Simulation summary

Compound, System, Theory, Remark, Gallium-69 contact hyperfine constant [MHz], Axial hyperfine coupling constant b of ⁶⁹Ga (with A∥ = a + 2b) [MHz]
gallium nitride, "beryllium–iron complex (Be_Ga–Fe_Ga), charge 0, spin 3, about C1 symmetry, nucleus: Ga with 4 N at 1.93 to 1.95 Å, 5.52 Å from the atom with the most spin", DD-PBE0 on HSE06 geometries, a state with opposed spins is lower; not HSE06's ground state; the isotropic part lacks core polarization, -15.5, 0.18